crystal & system & theory & remark & E$_B$(O 1s) (adsorbate-free surface E$_{vac}$ = 0, calibrated to one experimental line) [eV] & O 1s chemical shift referenced to the substrate's own O 1s line [eV] \\
\hline
bare α-Al2O3(0001) & surface O atom (bonded to 3 Al, and to Ga of the adsorbate; level with the adsorbate-free surface's top heavy atom) beside intact adsorbed GaMe3, coverage 0.73 per nm² & HSE06 ΔSCF on r2SCAN+rVV10 geometries & its lab check passed, but had no case like this; at best metastable, as a reacted form is lower & 535.96 & 0.73 \\
silanol-terminated SiO$_2$ (α-cristobalite, (101) face) with 4.9 single ≡Si–OH sites per nm² & O atom (in Cl3HHfLaO2; bonded to H and La; accepting an H bond from O) of the adsorbed product of the step La-O-H* + HfCl4 → La-O-HfCl3* + HCl (earlier: LaCp3 binds at O-H and loses Cp as CpH, then H2O replaces the grafted group's Cp with OH, releasing CpH (twice)), adsorbed at a surface density of 0.61 × 10¹⁴ per cm² & HSE06 ΔSCF on r2SCAN+rVV10 geometries & its lab check passed, but had no case like this; the product may have lower forms & 536.33 & -1.62 \\